{"formula": "adsorbed H atom on NiAl(110) with mixed Al–Ni termination", "case": "the most weakly bound atom of an adsorbed layer of 10.0 H atoms/nm² (7 per cell), with the others left on the surface, most stable site", "xc": "rev-vdW-DF2", "H vibrational frequency (lowest of three modes, frozen lattice) [cm⁻¹]": 555, "intermediate frequency among the three frozen-host vibrational modes of the hydrogen atom [cm⁻¹]": 754, "highest of three vibrational eigenfrequencies with only the H atom free to move [cm⁻¹]": 1430}
{"formula": "bare Ru(0001)", "case": "full inhibitor layer of benzoic acid (bound by PhCOOH → C7H5O2* + ½ H2), 1.57 nm² cell, 1.9 molecules per nm²", "xc": "r2SCAN+rVV10", "surface work function [eV]": 4.11}
{"formula": "Si(100)-(2×1) slab fully Cl-capped at the dimers, one Cl per dimer atom", "case": "etch step (*Si)2SiCl2 + Cl(g) → (*Si)SiCl3 + *Si• (Cl• breaking the Si-Si back bond; once the site has reacted with 1 Cl2), 1.18 nm² cell", "xc": "HSE06-D3(BJ)//r2SCAN+rVV10", "remark": "this method missed its lab check on barriers; includes the strain of a crowded layer; semilocal DFT tends to lower or remove radicals' barriers; the path was followed in a higher electronic state; the saddle may be that of another motion; without the halogen atom's spin-orbit coupling", "ΔE_TS (relative to the separated reactants) [eV]": -0.19}
{"formula": "substitutional Ni at the Ir site 2.3 Å below the Al/Ir-terminated IrAl(110) surface", "xc": "r2SCAN+rVV10 on rescaled rev-vdW-DF2 geometries", "remark": "the same calculation in rev-vdW-DF2 missed its lab check on pure metals", "substitutional incorporation energy of Ni from its ferromagnetic elemental solid, with the displaced Ir placed in solid Ir [eV]": 0.67, "energy of segregation from the corresponding site 4.4 Å deep to this site (negative if favorable) [eV]": -0.29}
{"formula": "gas-phase reaction B(nPr)3 → B(nPr)2 + nPr", "xc": "ωB97M(2)//PBE0-D3(BJ)", "remark": "not checked against measurements", "reaction enthalpy for bond cleavage at 298 K [kJ mol⁻¹]": 419.3}
{"formula": "Ga1 In1 O4 Zn1", "sg": "P2/m, #10", "case": "Zn_Ga-Va_O complex, with its cations ordered, on the O site with 2 Ga + 2 Zn neighbours at a mean 1.99 Å, net spin 1 μB at charge 0 and 0 μB at charge -1", "xc": "HISS", "remark": "one charge is never the lowest (negative U); this method missed its lab check", "(−/0) defect level above the top of the valence band [eV]": 3.59, "(−/0) defect level below the bottom of the conduction band [eV]": 0.46}
{"formula": "Cl-adsorbed InP(110) (θ = 8.2 Cl/nm², initially adsorbate-free surface)", "case": "1.47 nm² cell", "xc": "HSE06//r2SCAN+rVV10", "remark": "a rebuilt layer, which a real surface needn't reach; r2SCAN+rVV10 missed its lab check on level shifts", "valence band edge of the top half of the slab, referenced to the vacuum level [eV]": -7.00, "CBM of the slab's upper half vs. vacuum [eV]": -5.42}
{"formula": "gas-phase ion-pair formation e⁻ + SiEt → Si⁻ + C2H5⁺ + e⁻", "xc": "r2SCAN-D4//ωB97X-D3(BJ)", "remark": "not checked against measurements", "thermochemical reaction threshold ΔE(0 K) [eV]": 9.38}